First-principles data

r²SCAN ΔSCF on r²SCAN+rVV10 geometries predicts that a C atom (bonded to 2 C, and to 3 Cu of the surface; one of 2 alike) of intact adsorbed 3-hexyne on bare Cu(111) (coverage 0.67 per nm²) (remark: its lab check passed, but had no case like this) has a C 1s BE (vs. E_F, one-point calibration to experiment) of 283.64 eV.
rev-vdW-DF2 gives the reaction Ru(C2H5)Cp(CO)2* → Ru(C2H4)Cp(CO)2* + H* on Ru(10-11) (remark: this method missed its lab check; the barrier may be far too high, as the path may not begin at the reactant's lowest pose) an E_TS − E_IS, with the adsorbed reactant as initial state of 0.76 eV.